DFT results

According to r²SCAN, Sr2ZnTeO6 in I4/m, tetragonal has a volume of 12.5 Å³/atom.